First-principles data

Q: What does r2SCAN give for Zr₃Si in P4₂/n (at 300 K)?
A: The force from third-order IFCs as % of that from second-order IFCs at classical thermal displacements is 14, the 100 × τ_4ph⁻¹/τ_total⁻¹ for heat-carrying modes is 6 and the percent of lattice heat conduction due to interband phonon tunneling is 4.